compound  system  functional  remark  activation barrier relative to the adsorbed state [eV]  TS energy vs. separated reactants [eV]  E_b,rev referenced to the adsorbed products [eV]  effective energy barrier including the desorption step (largest climb from any state to any later state) [eV]
α-cristobalite SiO₂(101) with 4.9 Q3 silanols (single Si-OH) per nm²  reaction O-H* + Ni(EtCp)2 → O-Ni(EtCp)* + EtCpH (first ligand exchange), 1.63 nm² simulation cell  rev-vdW-DF2//r²SCAN+rVV10  r2SCAN+rVV10 missed its lab check on barriers; a higher saddle may lie on the way  0.94  0.21  0.47  1.01